Calculated properties

compound  symmetry  case  method  remark  result
Al1 Ba1 Nb1 O5  C2/c, monoclinic  niobium-site vacancy (V_Nb), in the growth environment that most promotes this defect  r2SCAN with HSE06 band edges  -  formation energy at the VBM for charge state +3 1.80 eV
K2Mg(H2P2O7)2·2H2O  P-1  at 300 K  r2SCAN  -  lattice thermal conductivity along the a axis 1.5 W/(m K); lattice thermal conductivity along the b axis 1.3 W/(m K); lattice thermal conductivity along the c axis 1.5 W/(m K)
LaAuAl  P-6m2  197Au Mössbauer spectrum  r2SCAN  -  Au Mössbauer ΔE_Q 5.86 mm/s; principal component of the electric field gradient at the gold site 55.2 ×10²¹ V/m²; EFG asymmetry parameter η at the Au site 0.00
polar orthorhombic ZrO2  -  tungsten incorporated on the zirconium sublattice (W_Zr)  r2SCAN with HSE06 band edges  further charges may be stable  zero-phonon transition energy for hole capture by the q = +1 defect 3.24 eV; relaxation energy for hole capture in charge state +1 0.84 eV; mean phonon energy E_ph for capture of a hole by the +1 charge state 76 meV; lower-bound estimate of the Huang–Rhys parameter S for hole trapping in charge state +1 11.1; classical hole capture barrier from the configuration coordinate diagram (initial charge +1) 1.72 eV; free-to-bound emission peak (radiative hole capture, initial q = +1) 2.40 eV
Al1 Co4 Ga1 La2  P-3m1, trigonal  -  r2SCAN+SOC  -  orbital moment of La for c-axis magnetisation 0.006 μ_B; orbital moment of Ga for c-axis magnetisation -0.003 μ_B; orbital moment of Al for c-axis magnetisation -0.003 μ_B; orbital moment μ_L of La for spins parallel to the a axis -0.015 μ_B; orbital moment μ_L of Ga for spins parallel to the a axis 0.004 μ_B; orbital moment μ_L of Al for spins parallel to the a axis 0.002 μ_B
GaN with an amorphous AlO1.09N0.27 overlayer  -  -  r2SCAN  a learned potential made the glass  mass density of the insulator 2.942 g cm⁻³; insulator ε_∞ 2.980
Au1 Br4 Mn1  P-1, triclinic  -  r2SCAN+U+rVV10  -  total magnetic moment per atom 0.0 μB/atom
LaPtSi3  I4mm  -  r2SCAN  -  principal component of the electric field gradient at the platinum site -3.28 ×10²¹ V/m²; EFG asymmetry parameter η at the Pt site 0.00